reaction Ru(cymene)(chd)* + O* → Ru(cyclo[CH2CHCHCHCHCH])(cymene)* + OH* on Ru(10-15) precovered with 5.9 O per nm², 1.69 nm² cell, chd: 1,3-cyclohexadiene, cymene: p-cymene by optB88-vdW//rev-vdW-DF2 (remark: the same calculation in rev-vdW-DF2 missed its lab check on clean surfaces' barriers; the barrier may be far too high, as the path may not begin at the reactant's lowest pose; the layer rearranges into a higher form than its reference, and a lower one may exist; the search may have missed a lower arrangement of the layer; the clean surface's cell may differ in width) → ETS(covered) − ETS(clean), both relative to the gas phase 3.24 eV